Relaxed structures from a DFT study of these cases:
- bis(ethylcyclopentadienyl)ruthenium adsorbed on GaN(0001), with OH on three in four of the top Ga atoms and H2O on the rest
- the reaction O-H* + Ru(EtCp)2 → O-Ru(EtCp)* + EtCpH (Ru(EtCp)2 = bis(ethylcyclopentadienyl)ruthenium) on GaN(0001), with OH on three in four of the top Ga atoms and H2O on the rest

They can include metastable forms and reference structures, such as a clean host or a free molecule. Learned potentials proposed many of the starting structures, and made any amorphous part.

A slab (C14Ga48H42N48O12Ru), relaxed in r2SCAN+rVV10 with the first 57 atoms held:
165
Lattice="11.0056 0 0 -5.5028 9.5311 0 0 0 35" pbc="T T F"
H 1.828 0.011 6
H -0.904 1.588 6.001
H 1.827 3.166 6.001
H 7.331 3.188 6
H 4.599 4.765 6.001
H 7.33 6.343 6
H 1.828 6.365 6.001
H -0.904 7.942 6.001
H 1.828 9.52 6.001
N 7.339 0.003 7.021
N 4.586 1.588 6.954
N 10.085 1.588 7.021
N 1.836 3.18 7.021
N 7.339 3.174 7.02
N -0.917 4.766 6.954
N 4.582 4.765 7.021
N -3.667 6.357 7.02
N 1.836 6.351 7.021
N -0.921 7.942 7.021
N 4.586 7.942 6.954
N -3.667 9.528 7.02
Ga 3.708 0.068 7.604
Ga 0.917 1.588 7.64
Ga 6.341 1.589 7.604
Ga 3.708 3.109 7.604
Ga -1.795 3.245 7.604
Ga 0.839 4.766 7.604
Ga 6.42 4.765 7.64
Ga -1.795 6.286 7.604
Ga 3.708 6.422 7.604
Ga 0.917 7.942 7.64
Ga 6.342 7.943 7.604
Ga 3.708 9.463 7.604
N 3.668 0 9.56
N 9.171 0 9.56
N 0.917 1.588 9.56
N 6.42 1.588 9.56
N -1.834 3.177 9.56
N 3.668 3.177 9.56
N 0.917 4.766 9.56
N 6.42 4.766 9.56
N -1.834 6.354 9.56
N 3.668 6.354 9.56
N -4.586 7.943 9.56
N 0.917 7.943 9.56
Ga 1.834 0 10.198
Ga 7.337 0 10.198
Ga -0.917 1.588 10.198
Ga 4.586 1.588 10.198
Ga 1.834 3.177 10.198
Ga 7.337 3.177 10.198
Ga -0.917 4.766 10.198
Ga 4.586 4.766 10.198
Ga -3.668 6.354 10.198
Ga 1.834 6.354 10.198
Ga -0.917 7.943 10.198
Ga 4.586 7.943 10.198
N -0.913 1.599 12.132
N 1.836 3.174 12.142
N 7.337 3.164 12.144
N -0.915 4.772 12.138
N 4.586 4.77 12.143
N 7.336 6.341 12.13
N 1.828 6.36 12.146
N -0.91 7.941 12.145
N 4.584 7.955 12.136
N -3.667 9.525 12.128
N 4.592 1.593 12.154
N 1.823 9.528 12.155
Ga 9.168 0.019 12.776
Ga 0.919 1.576 12.776
Ga 6.421 1.585 12.83
Ga -1.83 3.188 12.789
Ga 3.671 3.179 12.785
Ga 0.914 4.765 12.787
Ga 6.427 4.753 12.783
Ga -1.839 6.354 12.793
Ga 3.665 6.369 12.768
Ga -4.58 7.932 12.767
Ga 0.914 7.94 12.828
Ga -1.836 9.529 12.782
N 3.657 0.001 14.71
N 9.177 0.036 14.711
N 0.933 1.567 14.705
N -1.825 3.198 14.721
N 6.421 4.735 14.716
N 0.921 4.756 14.734
N -1.857 6.352 14.728
N 3.678 6.388 14.713
N 6.424 7.921 14.699
N 6.415 1.578 14.81
N 3.67 3.198 14.753
N 0.913 7.925 14.794
Ga 1.823 3.163 15.304
Ga 4.599 4.79 15.285
Ga 4.601 7.98 15.274
Ga -0.897 1.62 15.361
Ga 4.557 1.576 15.387
Ga 7.365 3.173 15.404
Ga -0.918 4.781 15.394
Ga 1.851 6.332 15.397
Ga 7.321 6.341 15.379
Ga -0.954 7.941 15.382
Ga -3.669 9.51 15.369
Ga 1.856 9.514 15.424
O 4.215 1.615 17.199
O -0.608 1.842 17.167
O 1.86 2.868 17.225
O 7.723 3.389 17.203
O 4.612 5.049 17.204
O -0.718 5.098 17.192
O 2.23 6.053 17.18
O 6.97 6.246 17.198
O -1.198 8.12 17.189
O 4.678 8.243 17.193
O -3.959 9.375 17.192
O 2.334 9.455 17.197
H 2.662 2.288 17.419
H 1.004 2.395 17.449
H 3.725 5.502 17.413
H 5.416 5.634 17.393
H 5.548 8.744 17.381
H 3.862 8.787 17.425
H 9.608 2.253 17.548
H 7.414 5.446 17.525
H -3.311 8.742 17.541
H 4.23 0.71 17.553
H 1.493 5.625 17.639
H -1.163 7.235 17.585
H -1.31 4.536 17.706
H 7.086 3.003 17.815
H 1.677 9.278 17.885
H 0.621 7.547 18.667
H 5.825 1.818 18.943
H 8.507 1.417 19.178
H 3.671 2.723 19.596
H -1.775 5.799 19.625
H -1.857 8.309 19.644
C 0.827 7.568 19.725
H 3.046 7.305 19.804
H 3.438 1.011 19.95
C 6.392 1.738 19.862
C 7.806 1.533 19.989
H -3.314 6.395 20.258
C 2.112 7.432 20.33
C 3.423 2.012 20.386
C -2.24 6.347 20.448
C -1.637 7.751 20.558
H 2.405 2.222 20.719
C -0.157 7.708 20.758
Ru 1.267 9.37 20.882
C 5.824 1.807 21.176
C 8.116 1.478 21.381
H -2.074 5.772 21.361
H -2.105 8.295 21.384
C 4.406 2.117 21.542
C 1.935 7.489 21.746
H 9.097 1.335 21.806
H 4.373 3.136 21.946
C 0.539 7.651 22.007
C 6.898 1.636 22.107
H 4.1 1.46 22.362
H 2.716 7.415 22.487
H 0.08 7.72 22.982
H 6.797 1.645 23.182

A slab (C14Ga48H42N48O12Ru), relaxed in r2SCAN+rVV10 with the first 57 atoms held:
165
Lattice="11.0056 0 0 -5.5028 9.5311 0 0 0 35" pbc="T T F"
H 1.828 0.011 6
H -0.904 1.588 6.001
H 1.827 3.166 6.001
H 7.331 3.188 6
H 4.599 4.765 6.001
H 7.33 6.343 6
H 1.828 6.365 6.001
H -0.904 7.942 6.001
H 1.828 9.52 6.001
N 7.339 0.003 7.021
N 4.586 1.588 6.954
N 10.085 1.588 7.021
N 1.836 3.18 7.021
N 7.339 3.174 7.02
N -0.917 4.766 6.954
N 4.582 4.765 7.021
N -3.667 6.357 7.02
N 1.836 6.351 7.021
N -0.921 7.942 7.021
N 4.586 7.942 6.954
N -3.667 9.528 7.02
Ga 3.708 0.068 7.604
Ga 0.917 1.588 7.64
Ga 6.341 1.589 7.604
Ga 3.708 3.109 7.604
Ga -1.795 3.245 7.604
Ga 0.839 4.766 7.604
Ga 6.42 4.765 7.64
Ga -1.795 6.286 7.604
Ga 3.708 6.422 7.604
Ga 0.917 7.942 7.64
Ga 6.342 7.943 7.604
Ga 3.708 9.463 7.604
N 3.668 0 9.56
N 9.171 0 9.56
N 0.917 1.588 9.56
N 6.42 1.588 9.56
N -1.834 3.177 9.56
N 3.668 3.177 9.56
N 0.917 4.766 9.56
N 6.42 4.766 9.56
N -1.834 6.354 9.56
N 3.668 6.354 9.56
N -4.586 7.943 9.56
N 0.917 7.943 9.56
Ga 1.834 0 10.198
Ga 7.337 0 10.198
Ga -0.917 1.588 10.198
Ga 4.586 1.588 10.198
Ga 1.834 3.177 10.198
Ga 7.337 3.177 10.198
Ga -0.917 4.766 10.198
Ga 4.586 4.766 10.198
Ga -3.668 6.354 10.198
Ga 1.834 6.354 10.198
Ga -0.917 7.943 10.198
Ga 4.586 7.943 10.198
N -0.913 1.603 12.133
N 1.837 3.172 12.144
N 7.336 3.163 12.144
N -0.916 4.774 12.141
N 4.587 4.769 12.141
N 7.341 6.342 12.133
N 1.828 6.355 12.143
N -0.913 7.942 12.145
N 4.586 7.955 12.135
N -3.667 9.527 12.131
N 1.824 9.526 12.15
N 4.59 1.591 12.153
Ga 9.169 0.022 12.77
Ga 0.918 1.577 12.781
Ga 6.419 1.58 12.824
Ga -1.833 3.192 12.794
Ga 3.672 3.178 12.785
Ga 0.913 4.762 12.789
Ga 6.428 4.754 12.78
Ga -1.835 6.357 12.803
Ga 3.665 6.368 12.762
Ga -4.577 7.932 12.767
Ga 0.913 7.937 12.819
Ga -1.836 9.529 12.79
N 3.657 0.001 14.723
N 9.181 0.041 14.703
N 0.928 1.569 14.715
N -1.833 3.206 14.728
N 0.919 4.749 14.736
N 6.422 4.74 14.711
N -1.848 6.36 14.747
N 3.677 6.387 14.705
N 6.428 7.92 14.699
N 6.415 1.565 14.798
N 3.673 3.198 14.753
N 0.915 7.918 14.774
Ga 1.827 3.161 15.307
Ga 4.6 4.794 15.28
Ga 4.6 7.981 15.26
Ga -0.904 1.626 15.364
Ga 4.564 1.578 15.392
Ga 7.352 3.168 15.398
Ga -0.92 4.782 15.411
Ga 1.85 6.33 15.387
Ga 7.325 6.339 15.378
Ga -0.939 7.949 15.401
Ga -3.671 9.509 15.374
Ga 1.859 9.5 15.404
O 4.243 1.653 17.213
O -0.664 1.87 17.17
O 1.924 2.852 17.229
O 7.591 3.284 17.213
O -0.747 5.146 17.204
O 4.654 5.057 17.197
O 2.231 6.068 17.168
O 6.985 6.258 17.201
O -1.059 8.192 17.214
O 4.673 8.231 17.175
O 2.313 9.345 17.183
O -3.967 9.393 17.197
H 2.771 2.305 17.401
H 3.786 5.511 17.433
H 5.478 5.627 17.381
H 5.531 8.739 17.381
H 3.839 8.756 17.4
H 1.119 2.34 17.492
H 4.297 0.755 17.58
H 9.496 2.128 17.567
H 7.511 5.527 17.563
H 1.482 5.661 17.627
H -3.327 8.771 17.576
H 6.811 3.031 17.721
H -1.004 7.333 17.656
H -0.955 4.387 17.761
H 1.661 8.942 17.772
H 6.92 1.272 18.806
H 3 7.315 19.154
H 8.733 3.744 19.512
H 0.38 6.815 19.506
H 9.563 1.373 19.605
H 5.391 7.217 19.732
C 6.789 1.259 19.877
H 5.011 8.921 19.978
H 4.614 0.789 20.14
H -0.59 3.668 20.082
C 2.493 7.28 20.105
C -1.623 3.4 20.321
C 1.101 7.008 20.288
C 9.239 1.887 20.514
C 5.392 8.023 20.467
C 5.576 0.995 20.582
C 7.835 1.486 20.83
H -4.576 8.208 20.752
Ru 1.54 8.991 21.093
H -1.907 3.941 21.226
H 9.904 1.55 21.315
C 3.095 7.464 21.388
C 0.832 7.021 21.69
C 4.55 7.667 21.685
C 5.862 1.058 21.98
C 7.25 1.363 22.131
H 4.94 6.743 22.132
H -0.126 6.849 22.155
C 2.058 7.308 22.365
H 4.653 8.439 22.454
H 5.154 0.905 22.78
H 7.776 1.482 23.067
H 2.191 7.382 23.434

A slab (C14Ga48H42N48O12Ru), relaxed in r2SCAN+rVV10 with the first 57 atoms held:
165
Lattice="11.0056 0 0 -5.5028 9.5311 0 0 0 35" pbc="T T F"
H 1.828 0.011 6
H -0.904 1.588 6.001
H 1.827 3.166 6.001
H 7.331 3.188 6
H 4.599 4.765 6.001
H 7.33 6.343 6
H 1.828 6.365 6.001
H -0.904 7.942 6.001
H 1.828 9.52 6.001
N 7.339 0.003 7.021
N 4.586 1.588 6.954
N 10.085 1.588 7.021
N 1.836 3.18 7.021
N 7.339 3.174 7.02
N -0.917 4.766 6.954
N 4.582 4.765 7.021
N -3.667 6.357 7.02
N 1.836 6.351 7.021
N -0.921 7.942 7.021
N 4.586 7.942 6.954
N -3.667 9.528 7.02
Ga 3.708 0.068 7.604
Ga 0.917 1.588 7.64
Ga 6.341 1.589 7.604
Ga 3.708 3.109 7.604
Ga -1.795 3.245 7.604
Ga 0.839 4.766 7.604
Ga 6.42 4.765 7.64
Ga -1.795 6.286 7.604
Ga 3.708 6.422 7.604
Ga 0.917 7.942 7.64
Ga 6.342 7.943 7.604
Ga 3.708 9.463 7.604
N 3.668 0 9.56
N 9.171 0 9.56
N 0.917 1.588 9.56
N 6.42 1.588 9.56
N -1.834 3.177 9.56
N 3.668 3.177 9.56
N 0.917 4.766 9.56
N 6.42 4.766 9.56
N -1.834 6.354 9.56
N 3.668 6.354 9.56
N -4.586 7.943 9.56
N 0.917 7.943 9.56
Ga 1.834 0 10.198
Ga 7.337 0 10.198
Ga -0.917 1.588 10.198
Ga 4.586 1.588 10.198
Ga 1.834 3.177 10.198
Ga 7.337 3.177 10.198
Ga -0.917 4.766 10.198
Ga 4.586 4.766 10.198
Ga -3.668 6.354 10.198
Ga 1.834 6.354 10.198
Ga -0.917 7.943 10.198
Ga 4.586 7.943 10.198
N -0.913 1.603 12.132
N 1.836 3.173 12.142
N 7.335 3.162 12.146
N -0.917 4.774 12.141
N 4.588 4.77 12.141
N 7.339 6.34 12.133
N 1.828 6.356 12.141
N -0.914 7.942 12.145
N 4.586 7.955 12.135
N -3.666 9.527 12.131
N 1.823 9.528 12.149
N 4.59 1.591 12.154
Ga 9.168 0.022 12.769
Ga 0.918 1.577 12.779
Ga 6.419 1.581 12.828
Ga -1.833 3.19 12.795
Ga 3.671 3.179 12.783
Ga 0.912 4.764 12.786
Ga 6.428 4.752 12.785
Ga -1.837 6.356 12.802
Ga 3.665 6.368 12.762
Ga -4.577 7.932 12.766
Ga 0.914 7.938 12.815
Ga -1.835 9.529 12.791
N 3.66 0.001 14.725
N 9.179 0.041 14.7
N 0.929 1.568 14.712
N -1.832 3.203 14.731
N 3.669 3.201 14.748
N 6.421 4.735 14.721
N 0.919 4.754 14.732
N -1.852 6.357 14.744
N 3.678 6.388 14.706
N 6.429 7.92 14.698
N 6.413 1.565 14.805
N 0.915 7.92 14.768
Ga 1.823 3.165 15.303
Ga 4.597 4.793 15.284
Ga 4.601 7.983 15.258
Ga -0.903 1.622 15.365
Ga 4.559 1.582 15.391
Ga 7.355 3.164 15.409
Ga -0.918 4.781 15.405
Ga 1.85 6.335 15.382
Ga 7.322 6.339 15.384
Ga -0.938 7.945 15.394
Ga -3.669 9.51 15.372
Ga 1.859 9.498 15.406
O 4.211 1.709 17.203
O -0.651 1.819 17.175
O 1.889 2.88 17.224
O 7.618 3.269 17.227
O -0.722 5.098 17.205
O 4.61 5.066 17.201
O 2.189 6.092 17.178
O 6.97 6.258 17.204
O -1.046 8.153 17.21
O 4.674 8.24 17.17
O 2.308 9.337 17.187
O -3.954 9.387 17.194
H 2.737 2.338 17.402
H 3.736 5.517 17.429
H 5.422 5.638 17.398
H 3.838 8.767 17.391
H 5.529 8.755 17.373
H 1.077 2.369 17.481
H 4.267 0.838 17.62
H 9.521 2.095 17.582
H 7.458 5.503 17.568
H 1.439 5.636 17.588
H -0.965 7.288 17.639
H -3.33 8.745 17.565
H 6.88 2.919 17.741
H -1.143 4.416 17.739
H 1.697 8.832 17.74
H -0.099 9.323 19.017
H 7.692 1.208 19.222
H 3.611 7.249 19.251
H -2.077 8.141 19.622
H 5.813 8.251 19.61
H 1.312 5.973 19.822
H 10.312 0.143 19.917
C 5.841 0.169 19.931
C 7.055 0.917 20.044
C 3.18 7.142 20.233
C 5.558 9.008 20.354
H 0.957 0.06 20.548
C 1.957 6.467 20.532
H -1.13 6.978 20.553
C -1.91 7.741 20.625
H -2.837 7.263 20.947
Ru 1.766 8.559 21.125
C -0.2 9.506 21.243
C 7.275 1.19 21.426
C 3.732 7.645 21.455
H 3.221 0.071 21.637
C 5.035 8.362 21.63
C -1.493 8.839 21.596
H 8.102 1.745 21.84
C 1.745 6.541 21.941
H 5.78 7.647 22.003
C 6.198 0.61 22.163
H 4.919 9.113 22.416
H 0.915 6.115 22.483
C 2.836 7.269 22.507
H -1.412 8.433 22.608
H 6.066 0.652 23.234
H 2.976 7.489 23.555

A slab (C14Ga48H42N48O12Ru), relaxed in r2SCAN+rVV10 with the first 57 atoms held:
165
Lattice="11.0056 0 0 -5.5028 9.5311 0 0 0 35" pbc="T T F"
H 1.828 0.011 6
H -0.904 1.588 6.001
H 1.827 3.166 6.001
H 7.331 3.188 6
H 4.599 4.765 6.001
H 7.33 6.343 6
H 1.828 6.365 6.001
H -0.904 7.942 6.001
H 1.828 9.52 6.001
N 7.339 0.003 7.021
N 4.586 1.588 6.954
N 10.085 1.588 7.021
N 1.836 3.18 7.021
N 7.339 3.174 7.02
N -0.917 4.766 6.954
N 4.582 4.765 7.021
N -3.667 6.357 7.02
N 1.836 6.351 7.021
N -0.921 7.942 7.021
N 4.586 7.942 6.954
N -3.667 9.528 7.02
Ga 3.708 0.068 7.604
Ga 0.917 1.588 7.64
Ga 6.341 1.589 7.604
Ga 3.708 3.109 7.604
Ga -1.795 3.245 7.604
Ga 0.839 4.766 7.604
Ga 6.42 4.765 7.64
Ga -1.795 6.286 7.604
Ga 3.708 6.422 7.604
Ga 0.917 7.942 7.64
Ga 6.342 7.943 7.604
Ga 3.708 9.463 7.604
N 3.668 0 9.56
N 9.171 0 9.56
N 0.917 1.588 9.56
N 6.42 1.588 9.56
N -1.834 3.177 9.56
N 3.668 3.177 9.56
N 0.917 4.766 9.56
N 6.42 4.766 9.56
N -1.834 6.354 9.56
N 3.668 6.354 9.56
N -4.586 7.943 9.56
N 0.917 7.943 9.56
Ga 1.834 0 10.198
Ga 7.337 0 10.198
Ga -0.917 1.588 10.198
Ga 4.586 1.588 10.198
Ga 1.834 3.177 10.198
Ga 7.337 3.177 10.198
Ga -0.917 4.766 10.198
Ga 4.586 4.766 10.198
Ga -3.668 6.354 10.198
Ga 1.834 6.354 10.198
Ga -0.917 7.943 10.198
Ga 4.586 7.943 10.198
N -0.911 1.601 12.132
N 1.837 3.173 12.143
N 7.336 3.164 12.145
N -0.917 4.774 12.141
N 4.585 4.769 12.142
N 7.338 6.341 12.132
N 1.828 6.356 12.142
N -0.914 7.942 12.145
N 4.585 7.955 12.135
N -3.665 9.525 12.13
N 4.59 1.591 12.155
N 1.823 9.528 12.152
Ga 9.169 0.021 12.771
Ga 0.92 1.575 12.778
Ga 6.418 1.584 12.828
Ga -1.83 3.189 12.791
Ga 3.671 3.177 12.788
Ga 0.913 4.763 12.788
Ga 6.426 4.754 12.78
Ga -1.839 6.357 12.801
Ga 3.664 6.368 12.765
Ga -4.579 7.933 12.766
Ga 0.912 7.936 12.816
Ga -1.835 9.528 12.793
N 9.18 0.041 14.705
N 0.934 1.565 14.708
N -1.827 3.201 14.726
N 6.418 4.738 14.711
N 0.92 4.753 14.735
N -1.856 6.357 14.742
N 3.675 6.388 14.71
N 6.424 7.923 14.697
N -1.842 9.53 14.727
N 6.414 1.575 14.808
N 3.671 3.196 14.756
N 0.913 7.918 14.769
Ga 1.825 3.162 15.308
Ga 4.597 4.791 15.283
Ga 4.598 7.981 15.264
Ga -0.897 1.623 15.362
Ga 4.56 1.578 15.405
Ga 7.358 3.174 15.396
Ga -0.917 4.782 15.402
Ga 1.847 6.334 15.39
Ga 7.316 6.341 15.38
Ga -0.94 7.943 15.399
Ga -3.669 9.508 15.374
Ga 1.853 9.502 15.395
O 4.236 1.642 17.224
O -0.592 1.82 17.167
O 1.881 2.864 17.226
O 7.675 3.408 17.198
O -0.686 5.076 17.201
O 4.595 5.06 17.201
O 2.198 6.06 17.181
O 6.964 6.248 17.196
O -1.044 8.144 17.218
O 4.676 8.227 17.182
O -3.958 9.363 17.198
O 2.29 9.357 17.171
H 2.697 2.3 17.421
H 3.705 5.503 17.411
H 5.389 5.653 17.396
H 5.542 8.729 17.381
H 3.854 8.751 17.426
H 1.034 2.38 17.455
H 7.37 5.421 17.51
H 4.285 0.744 17.589
H 9.663 2.272 17.577
H 1.452 5.623 17.62
H -0.967 7.265 17.619
H -3.321 8.732 17.566
H -1.35 4.612 17.725
H 7.03 3.01 17.794
H 1.607 9.044 17.778
H 8.278 1.345 18.725
H 2.606 7.248 19.249
H 5.841 1.903 19.747
H -0.205 3.261 19.694
H 0.014 7.814 19.702
H -0.308 0.76 19.774
C 8.058 1.534 19.763
H 4.801 6.289 19.776
H 5.103 8.02 19.916
C 2.169 7.457 20.214
C 6.763 1.808 20.304
H 1.251 2.588 20.43
C 5.148 7.072 20.453
C 0.789 7.748 20.452
C 0.173 2.706 20.557
C -0.519 1.344 20.674
H 6.192 6.864 20.691
C 9.007 1.482 20.833
Ru 1.989 9.45 21.102
H -0.002 3.316 21.445
H -0.105 0.789 21.521
C 2.86 7.467 21.468
C 6.904 1.922 21.722
C 4.296 7.119 21.714
C 0.617 7.94 21.857
C 8.282 1.72 22.045
H 4.335 6.141 22.21
H 6.11 2.124 22.425
H 4.719 7.833 22.428
H -0.311 8.17 22.358
C 1.891 7.771 22.479
H 8.711 1.749 23.036
H 2.095 7.845 23.538

A slab (C14Ga48H42N48O12Ru), relaxed in r2SCAN+rVV10 with the first 57 atoms held:
165
Lattice="11.0056 0 0 -5.5028 9.5311 0 0 0 35" pbc="T T F"
H 1.828 0.011 6
H -0.904 1.588 6.001
H 1.827 3.166 6.001
H 7.331 3.188 6
H 4.599 4.765 6.001
H 7.33 6.343 6
H 1.828 6.365 6.001
H -0.904 7.942 6.001
H 1.828 9.52 6.001
N 7.339 0.003 7.021
N 4.586 1.588 6.954
N 10.085 1.588 7.021
N 1.836 3.18 7.021
N 7.339 3.174 7.02
N -0.917 4.766 6.954
N 4.582 4.765 7.021
N -3.667 6.357 7.02
N 1.836 6.351 7.021
N -0.921 7.942 7.021
N 4.586 7.942 6.954
N -3.667 9.528 7.02
Ga 3.708 0.068 7.604
Ga 0.917 1.588 7.64
Ga 6.341 1.589 7.604
Ga 3.708 3.109 7.604
Ga -1.795 3.245 7.604
Ga 0.839 4.766 7.604
Ga 6.42 4.765 7.64
Ga -1.795 6.286 7.604
Ga 3.708 6.422 7.604
Ga 0.917 7.942 7.64
Ga 6.342 7.943 7.604
Ga 3.708 9.463 7.604
N 3.668 0 9.56
N 9.171 0 9.56
N 0.917 1.588 9.56
N 6.42 1.588 9.56
N -1.834 3.177 9.56
N 3.668 3.177 9.56
N 0.917 4.766 9.56
N 6.42 4.766 9.56
N -1.834 6.354 9.56
N 3.668 6.354 9.56
N -4.586 7.943 9.56
N 0.917 7.943 9.56
Ga 1.834 0 10.198
Ga 7.337 0 10.198
Ga -0.917 1.588 10.198
Ga 4.586 1.588 10.198
Ga 1.834 3.177 10.198
Ga 7.337 3.177 10.198
Ga -0.917 4.766 10.198
Ga 4.586 4.766 10.198
Ga -3.668 6.354 10.198
Ga 1.834 6.354 10.198
Ga -0.917 7.943 10.198
Ga 4.586 7.943 10.198
N -0.913 1.602 12.133
N 1.835 3.173 12.143
N 7.336 3.163 12.144
N -0.917 4.775 12.141
N 4.586 4.77 12.141
N 7.339 6.341 12.133
N 1.828 6.357 12.142
N -0.912 7.942 12.145
N 4.584 7.955 12.136
N -3.666 9.525 12.131
N 4.59 1.59 12.153
N 1.824 9.527 12.15
Ga 9.167 0.021 12.773
Ga 0.918 1.576 12.778
Ga 6.419 1.582 12.825
Ga -1.832 3.191 12.792
Ga 3.671 3.177 12.782
Ga 0.913 4.765 12.788
Ga 6.427 4.753 12.781
Ga -1.837 6.358 12.803
Ga 3.664 6.368 12.765
Ga -4.58 7.932 12.766
Ga 0.914 7.938 12.819
Ga -1.834 9.528 12.792
N 9.178 0.04 14.708
N 0.931 1.567 14.711
N -1.831 3.204 14.728
N 3.67 3.196 14.746
N 6.418 4.734 14.713
N 0.92 4.755 14.735
N -1.852 6.36 14.746
N 3.675 6.388 14.71
N 6.422 7.919 14.699
N -1.842 9.529 14.725
N 6.414 1.569 14.798
N 0.917 7.922 14.771
Ga 1.825 3.163 15.301
Ga 4.595 4.789 15.28
Ga 4.597 7.981 15.266
Ga -0.901 1.625 15.363
Ga 4.561 1.579 15.392
Ga 7.354 3.166 15.399
Ga -0.917 4.781 15.405
Ga 1.848 6.336 15.392
Ga 7.319 6.337 15.377
Ga -0.936 7.945 15.404
Ga -3.669 9.507 15.368
Ga 1.857 9.506 15.408
O 4.235 1.679 17.208
O -0.626 1.813 17.168
O 1.905 2.888 17.223
O 7.611 3.307 17.217
O 4.574 5.047 17.199
O -0.697 5.095 17.199
O 2.187 6.103 17.191
O 6.969 6.229 17.192
O -1.01 8.171 17.223
O 4.655 8.224 17.19
O -3.959 9.368 17.186
O 2.243 9.373 17.207
H 2.733 2.328 17.411
H 3.697 5.512 17.415
H 5.379 5.614 17.403
H 3.829 8.739 17.436
H 5.508 8.732 17.4
H 1.074 2.409 17.484
H 7.397 5.423 17.526
H 4.294 0.795 17.603
H 9.569 2.113 17.602
H 1.444 5.645 17.612
H -0.938 7.303 17.648
H -3.322 8.751 17.576
H 6.925 2.865 17.73
H 1.562 8.884 17.686
H -1.235 4.517 17.75
H 0.595 0.942 19.065
H 5.713 6.933 19.201
H -2.579 7.074 19.413
H 3.264 0.131 19.584
H 8.006 4.616 19.666
H 3.483 1.837 19.919
H -1.284 4.974 19.948
C 0.642 1.003 20.141
C -2.297 5.134 20.325
C 5.797 6.948 20.277
C 3.235 0.876 20.387
C -2.623 6.629 20.412
H 9.494 1.203 20.725
C 1.839 0.944 20.927
H 5.268 0.407 20.974
C -0.475 1.133 21.021
C 7.031 6.873 21
H -1.863 7.13 21.018
H 3.675 7.14 20.971
C 4.725 7.065 21.213
H -2.363 4.664 21.308
C 4.289 0.546 21.436
Ru -4.954 8.781 21.424
H -1.473 9.162 21.972
H 4.379 1.349 22.17
C 1.444 1.034 22.302
C 0.02 1.148 22.36
C 6.706 6.945 22.395
C 5.288 7.061 22.526
H 2.108 1.023 23.152
H -3.589 6.904 23.206
H -0.572 1.238 23.257
H 4.739 7.132 23.452
